DFT results

Compound & Space group & Case & Method & Remark & Result \\
\hline
reaction Ti(N(CH3)2)2(NH3)Cl* → Ti(N(CH3)2)2(NH3)* + Cl* on N/Ti-terminated TiN(100) & - & - & r²SCAN+rVV10//rev-vdW-DF2 & the same calculation in rev-vdW-DF2 missed its lab check & activation energy (E_a) relative to the adsorbed reactant state 0.84 eV \\
hexagonal La2O3 & P-3m1, #164 & Ti_La, lowest-energy configuration for each charge state & HSE06 & the supercell may bias an open shell's anisotropy; not checked against measurements & slope of the defect formation energy versus biaxial strain in the (001) plane (tensile positive) for charge state 0 139 meV/%; minimum ∂E_form/∂ε over orientations, uniaxial tension along [100] with lateral relaxation, charge state 0 17 meV/%; highest slope of formation energy vs. tensile strain among defect orientations, uniaxial stress along [100], charge 0 27 meV/% \\
Si dangling bond with one Ge, one O and one Si neighbour near the interface of HfO2/SiO2 on (001)-oriented Si0.75Ge0.25 strained to Si & - & 0.6 Å into the Si0.75Ge0.25 from interface 1, the upper (001) face of Si0.75Ge0.25 against SiO2, total charge 0, reaction: Si-H → bare Si + H in a nearby bond & HISS + transition-state theory with a kT/h prefactor & one path at one site in one model; the same calculation in HSE06 missed its lab check & base-10 logarithm of the zero-point-corrected forward rate in s⁻¹ at 125 °C -30.1; base-10 logarithm of the zero-point-corrected forward rate in s⁻¹ at 400 °C -12.3; log10 k_r (s⁻¹, ZPE-corrected, T = 125 °C) 1.6; log10 k_r (s⁻¹, ZPE-corrected, T = 400 °C) 6.5 \\
an isolated pair of neutral Ne and Ni atoms & - & lowest electronic state found, relative to the separate atoms & scalar-relativistic Hartree-Fock & not checked against measurements & E_int at R = 0.15 Å 9543.7 eV; E_int at R = 0.2 Å 5416.9 eV; E_int at R = 0.25 Å 3402.3 eV; E_int at R = 0.3 Å 2301.8 eV; E_int at R = 0.35 Å 1554.7 eV; E_int at R = 0.4 Å 1063.4 eV \\
Si0.5Ge0.5(100) 2×1 with a single F bonded to each dimer atom & - & etch step F2(g) → 2 F (together on a further Si), with the surface's Ge-Si and Si-F parted (the first reaction of F2 near the Ge-Si back bond of (*Si)GeF3; once the site has reacted with 2 F2), initial bond lengths at one Si site: Si–Si 2.35, 2.37, 2.37 Å, Si–Ge 2.38 Å, cell area 1.22 nm² & HSE06-D3(BJ)//r²SCAN+rVV10 & not checked against measurements; one random arrangement of the alloy & adsorption energy before reaction (negative if bound) -0.05 eV; reaction energy referenced to the separated reactants -6.62 eV \\
amorphous SiO2 surface at a coverage of 4.1 OH per nm² & - & surface O atom (bonded to Si, and to Zr of the adsorbate; accepting an H bond from O; 0.2 Å below the adsorbate-free surface's top heavy atom) beside reacted ZrCp(NMe2)3 (turned into C11H24N3Zr (with H from the slab, on O)), areal coverage of 0.69 per square nanometer & r²SCAN on r²SCAN+rVV10 geometries & one small patch, and a learned potential made the glass; the surface is metastable, as it has a lower form; other products may be lower & net Bader charge of the oxygen atom in the ground state -1.52 e; final-state partial charge on O from Bader analysis, including the charge of the core hole -0.87 e \\
RuH(PF3)4* → Ru(PF3)4* + H* on Ru/Si-terminated RuSi(110) with the CsCl structure & - & - & harmonic transition-state theory on rev-vdW-DF2 & this method missed its lab check on barriers; only an estimate, as no saddle converged & base-10 logarithm of the forward reaction rate constant in s⁻¹ at 200 °C 7.9; base-10 logarithm of the forward reaction rate constant in s⁻¹ at 300 °C 8.8; base-10 logarithm of the forward reaction rate constant in s⁻¹ at 400 °C 9.4; log₁₀(k_−1/s⁻¹), reverse step, per site with θ = 1 for each reacting adsorbate, T = 300 °C 3.1 \\
tetragonal CoF2 & P42/mnm, #136 & - & optB88-vdW//rev-vdW-DF2 & open d shells are described poorly without a U; on a k-mesh that can miss the band edges & calculated VBM–CBM gap 0.58 eV \\
wurtzite AlN & - & Y_Al, N_defect = 1E+20 cm-3, zero defect charge & HSE06 (partly with r²SCAN force constants) + T-matrix and Boltzmann transport & the same calculation in r2SCAN missed its lab check & average mass-only phonon-defect scattering rate at 2 THz 0.77 ns⁻¹; average mass-only phonon-defect scattering rate at 3 THz 5.7 ns⁻¹; average mass-only phonon-defect scattering rate at 4 THz 35 ns⁻¹; average mass-only phonon-defect scattering rate at 6 THz 200 ns⁻¹; average mass-only phonon-defect scattering rate at 8 THz 60 ns⁻¹; average mass-only phonon-defect scattering rate at 12 THz 62 ns⁻¹ \\
gaseous Mo(C2H4)(CO)5 & - & name: pentacarbonyl(ethylene)molybdenum & binary-encounter-Bethe (BEB) theory on Hartree-Fock orbitals with an ωB97M-V threshold & not checked against measurements; Hartree-Fock's electronic state may differ from DFT's & σ_max (total electron-impact ionization) 22.7 Å²; electron impact energy at maximum σ_ion 87 eV \\
B in place of one Al atom 5.5 Å below the Al-terminated γ-TiAl(110) surface & - & indices of the four-atom cell & BEEF-vdW on rescaled rev-vdW-DF2 geometries & the same calculation in rev-vdW-DF2 missed its lab check on pure metals & energy change on replacing one aluminum atom with boron drawn from gaseous BH3 less 3/2 H2, the removed atom going to solid aluminum 0.78 eV \\
a shorted capacitor of tetragonal (P4mm) BaTiO3 (001) between Pt(001) electrodes & - & 17 cation planes thick, ending in BaO, at -3% biaxial strain, fcc Pt strained to fit the film, single domain & RPBE on r²SCAN+rVV10 geometries & the same calculation in HSE06 missed its lab check; an interface reacted & electron barrier Φ_e at the interface with negative bound polarization charge 0.40 eV; n-type SBH (polarization into the interface) 0.67 eV; hole Schottky barrier height with polarization pointing away from the interface 1.58 eV; Φ_p (P pointing toward the interface) 1.31 eV \\
all-amorphous HfO2-on-In3GaZn2O8 stack & - & Hf atom (bonded to 7 O at 2.03 to 2.22 Å; 2.1 Å from the defect's centre; 6.1 Å into the amorphous HfO2 from the interface) at an O vacancy (charge +2; 4.4 Å into the amorphous HfO2 from the interface) in a stack & PBEsol ΔSCF on HSE06 geometries & atoms' shifts narrowly missed their lab check; one small model of the interface; includes a wider rearrangement of the stack; atoms move off their sites; the defect has rebonded away from its first site; the frozen core made Hf's shifts 21% too large in test molecules & XPS binding-energy shift of Hf 4f from the same atom's defect-free value 0.35 eV; initial-state contribution to the Hf 4f core-level shift relative to the same atom without the defect 0.36 eV; final-state (screening) contribution to the Hf 4f binding energy shift relative to the same atom in the defect-free structure -0.01 eV \\
bare Cu(111) & - & ordered monolayer of the carboxylic acid C12H25NO2 (R-COOH → RCOO* + ½ H2, R = 11-aminoundecyl), 5.21 molecules per nm², 2 per cell & r²SCAN+rVV10 on rev-vdW-DF2 geometries & not checked against measurements & monolayer formation energy per molecule from the uncoated substrate and the vapor (negative values favorable) -1.77 eV; work function of the bare surface 4.95 eV \\
isolated neutral Br–Hf atom pair & - & lowest-energy electronic state found & scalar-relativistic r²SCAN & - & highest occupied one-electron energy level at an internuclear separation of 0.35 Å -2.64 eV; highest occupied one-electron energy level at an internuclear separation of 0.4 Å -2.35 eV; highest occupied one-electron energy level at an internuclear separation of 0.45 Å -2.16 eV; highest occupied one-electron energy level at an internuclear separation of 0.5 Å -2.27 eV; highest occupied one-electron energy level at an internuclear separation of 0.6 Å -3.40 eV; highest occupied one-electron energy level at an internuclear separation of 0.7 Å -3.43 eV \\
unsupported (100) nanosheet comprising 6 cationic layers of orthorhombic Pca21-Hf0.5Zr0.5O2 & - & polar axis c, Hf and Zr in alternate planes, 1×2 cell, bare, doped with 2 Gd for Hf and 1 O vacancy per 51 Å² cell, dopants in the second cation layer at the face with the lower vacuum level before doping & r²SCAN+rVV10 & not checked against measurements; the doped film is only metastable; the k-mesh can miss a band edge; 4f levels left out & ionisation energy (face with the higher vacuum level before doping) 7.58 eV; ionisation energy (face with the lower vacuum level before doping) 7.00 eV; electron affinity (face with the higher vacuum level before doping) 3.91 eV; electron affinity (face with the lower vacuum level before doping) 3.33 eV; calculated VBM–CBM gap (counting any surface states) 3.67 eV \\